DFT results

BaZnO2 (#152), uniaxial strain ∥ [1-100]: -3% by PET-MAD-S 1.6 (machine-learned potential) => lowest zone-centre optic mode frequency (negative when imaginary) 75.15 cm^-1
NiCu2Sn2 (P-6m2), +1.2% shear strain between [1-100] and [0001] by DFT-PBEsol => lowest zone-centre optic mode frequency (negative when imaginary) 87.68 cm^-1
NaLi2SbBr6 (#148) by DFT-r2SCAN => lowest zone-centre optic mode frequency (negative when imaginary) 51.46 cm^-1, orientationally averaged electronic relative permittivity εr,∞ 3.663, orientationally averaged refractive index in the long-wavelength limit 1.914, birefringence Δn (ne − no) -0.190
BaZnBiBr (#166) by DFT-PBEsol => lowest zone-centre optic mode frequency (negative when imaginary) 13.05 cm^-1
TiPt5P (P4/mmm), +1.5% shear strain between [110] and [001] by MACE-MPA-0 (machine-learned potential) => lowest zone-centre optic mode frequency (negative when imaginary) 71.12 cm^-1
ordered In0.75Al0.25P0.75As0.25 (#160) by DFT-r2SCAN => lowest zone-centre optic mode frequency (negative when imaginary) 64.76 cm^-1, orientationally averaged electronic relative permittivity εr,∞ 9.377, isotropic average of the lattice thermal conductivity tensor at 300 K 25.47 W/(m K), κL perpendicular to c at 300 K 24.03 W/(m K), κL along the c axis at 300 K 28.35 W/(m K), average lattice thermal conductivity of the isotopically pure crystal at 300 K 25.57 W/(m K)
SrAl4O7 (C2/c), +1% biaxial strain in the (001) plane by DFT-PBEsol => lowest zone-centre optic mode frequency (negative when imaginary) 99.39 cm^-1, orientationally averaged electronic relative permittivity εr,∞ 2.836, orientationally averaged refractive index in the long-wavelength limit 1.684 [lab value: unstrained SrAl4O7 (C2/c): refractive index = 1.64 (at 589 nm, greatest principal value)]
Na2TlInBr4 (#10), +3% uniaxial deformation along [100], cell otherwise fixed by DFT-r2SCAN => lowest zone-centre optic mode frequency (negative when imaginary) 27.91 cm^-1
InAl3Sb2P2 (P3m1) by DFT-PBEsol => lowest zone-centre optic mode frequency (negative when imaginary) 37.98 cm^-1
ordered Nb0.5Ta0.5WSi (#42) by HSE12s => lowest zone-centre optic mode frequency (negative when imaginary) 88.79 cm^-1
CaRh2GaSi (#107), under 10 GPa pressure by DFT-r2SCAN => lowest zone-centre optic mode frequency (negative when imaginary) 167.8 cm^-1
CdZn3SiO6 (#160) by SevenNet-0+D3(BJ) (machine-learned potential) => lowest zone-centre optic mode frequency (negative when imaginary) 35.40 cm^-1
Ag5Sn (#155) by DFT-r2SCAN => lowest zone-centre optic mode frequency (negative when imaginary) 64.86 cm^-1
Be6S5O (#157), (0001)-plane biaxial strain: +1.6%, cell clamped out of plane by PBEsol+D3(BJ) => lowest zone-centre optic mode frequency (negative when imaginary) 171.0 cm^-1, orientationally averaged electronic relative permittivity εr,∞ 5.332, orientationally averaged refractive index in the long-wavelength limit 2.309, birefringence Δn (ne − no) 0.022
ZrAuAl (#194), uniaxial strain ∥ [11-20]: -1.5% by DFT-HSE06 => lowest zone-centre optic mode frequency (negative when imaginary) -129.6 cm^-1
ordered PbS0.25Te0.75 (#12) by DFT-PBEsol => lowest zone-centre optic mode frequency (negative when imaginary) 33.98 cm^-1
Sc2Te2S (#166) by vdW-DF2 => lowest zone-centre optic mode frequency (negative when imaginary) 45.01 cm^-1
ordered MnS0.2Se0.6Te0.2 (#160) by DFT-r2SCAN (remark: not the ground state) => lowest zone-centre optic mode frequency (negative when imaginary) 26.54 cm^-1
Ag2CuSbS4 (#121) by DFT-PBEsol => lowest zone-centre optic mode frequency (negative when imaginary) 46.20 cm^-1, isotropic average of the lattice thermal conductivity tensor at 300 K 1.313 W/(m K), κL perpendicular to c at 300 K 1.395 W/(m K), κL along the c axis at 300 K 1.150 W/(m K), average lattice thermal conductivity of the isotopically pure crystal at 300 K 1.317 W/(m K)
MgNb2Ir3 (#123) by PET-OMat-S (machine-learned potential) => lowest zone-centre optic mode frequency (negative when imaginary) 68.99 cm^-1
Ti6N2O (P-31m) by SevenNet-0 (machine-learned potential) => lowest zone-centre optic mode frequency (negative when imaginary) 131.6 cm^-1
Mg3VO4 (P2/c), -2.4% biaxial strain in the (100) plane by DFT-r2SCAN => lowest zone-centre optic mode frequency (negative when imaginary) 206.9 cm^-1
RbCu3SSe (#156), at the lattice parameters of CsCu3SSe by DFT-PBEsol => lowest zone-centre optic mode frequency (negative when imaginary) 52.61 cm^-1, orientationally averaged electronic relative permittivity εr,∞ 5.387, orientationally averaged refractive index in the long-wavelength limit 2.321
Mg3Ir2RhGa3 (#189) by DFT-PBEsol => lowest zone-centre optic mode frequency (negative when imaginary) 74.87 cm^-1, phonon-limited basal-plane resistivity at 300 K 10.32 μΩ·cm, ρph(300 K) along c 31.15 μΩ·cm, electron-phonon coupling parameter 0.346, electronic mean free path at T = 300 K 9.757 nm